First-principles data

α-cristobalite SiO2(101) with 2.4 OSiMe3 and 2.4 OH per nm², etch step (*O)Si(CH3)3 + HF(g) + MeOH(g) → (*O)SiF(CH3)2 + CH3OH(g) + CH4(g) (HF replacing CH3, with MeOH as the proton's relay), 1.63 nm² cell; rev-vdW-DF2//r2SCAN+rVV10 (remark: not checked against measurements); total adsorption energy of both molecules before reaction, negative if bound: -1.27 eV; net reaction energy including product desorption, relative to the separated reactants: -1.73 eV; minimum ΔE_rxn over the sites sampled (separated reactants → separated products): -1.96 eV; E(adsorbed products) − E(separated reactants): -2.60 eV